DFT results

We ran r2SCAN+rVV10 on monoclinic PdNb2S2Se4 (C2/m) and found that its a-axis length is 12.37 angstrom, its b-axis lattice constant is 3.340 angstrom and its c lattice constant is 10.16 angstrom.
We ran PBEsol on the (001) surface of Co3PtNi2 (I41/amd) (5.3 Å film) and found that its ⟨d_NN⟩ is 2.503 angstrom, its height difference between the highest and lowest nuclei in the film is 3.506 angstrom and its separation of the closest pair of atoms is 2.501 angstrom.